Simulation summary

* CdAs$_{2}$ in I4$_{1}$22, (100) plane strained biaxially by +1.6%, remaining dimensions unchanged: PBEsol energy relative to the unstrained cell 3.837 meV/atom, mean in-plane stress, positive in tension 1.611 GPa